Calculated properties

a-In–Ga–Zn–O with cation ratio In:Ga:Zn = 1:1:2, Zn atom (neighbours O at 1.86, 1.87 and 1.97 Å; nearest metal Ga at 2.89 Å; 2.34 Å from the defect) at an O vacancy (charge +1; the missing O was bonded to 2 Ga and 1 Zn; nearest metals Ga at 1.9 Å, Zn at 2.3 Å, Ga at 2.4 Å, Zn at 3.1 Å and Ga at 3.5 Å)
functional: LAK on r2SCAN geometries
remark: a learned potential made the glass; this form is never the stable one in HSE06
atomic s spin population ρ$_s$ in the PAW sphere: 0.008 electrons
p spin population ρ$_p$ inside the atom's PAW sphere: 0.025 electrons
d-projected spin population within the atomic PAW sphere: 0.025 electrons

clean Rh(111), band of the symmetric Rh-C stretch of C bonded to O and three Rh (mixed with the motion of the slab's own bonds; one mode per cell) at the reacting site after the step Ni(CO)4 → Ni(CO)3* + CO*, 1.0 nm² cell
functional: r2SCAN+rVV10
remark: not checked against measurements; the product may have lower forms
infrared intensity I$_⊥$ (per cell, field perpendicular to the surface plane): 0.0 km/mol